monoclinic InTaSe4 (C2/m); r2SCAN+rVV10; formation energy: -0.69 eV per atom
monoclinic CaAu11Si (C2/m); r2SCAN; formation energy: -0.18 eV per atom
triclinic C14H15NO2S (P-1); r2SCAN+rVV10; formation energy: -0.15 eV per atom
tetragonal V3Fe (P4/mmm); r2SCAN; formation energy: -0.07 eV per atom
Zr4VSe8 (C2/m); r2SCAN; formation energy: -1.51 eV per atom
tetragonal La2Pd3AgSb4 (P-4m2); r2SCAN; formation energy: -0.85 eV per atom
tetragonal RbPbInCl4 (I4mm); r2SCAN+rVV10; formation energy: -1.48 eV per atom
cubic LaAl7 (Fm-3m); r2SCAN; formation energy: 0.03 eV per atom
Ba5Sr (Cmmm); r2SCAN; formation energy: -0.02 eV per atom
orthorhombic NH4HF2 (Pmna); r2SCAN+rVV10; formation energy: -1.18 eV per atom [lab value: formation enthalpy -1.04 eV/atom (solid, single crystal, 298 K)]
Zr6RuRh (I4/mmm); r2SCAN; formation energy: -0.36 eV per atom
orthorhombic Gd3NiSi2 (Pnma); r2SCAN; formation energy: -0.76 eV per atom
Rb2H2Cl3F (Fmm2); r2SCAN; formation energy: -1.69 eV per atom
tetragonal Sc6RuAl (I4/mmm); r2SCAN; formation energy: -0.25 eV per atom
triclinic C14H28CoN2O12 (P-1); r2SCAN+U+rVV10; formation energy: -0.63 eV per atom
orthorhombic Rb2NaInSb2 (Ibam); r2SCAN+rVV10; formation energy: -0.61 eV per atom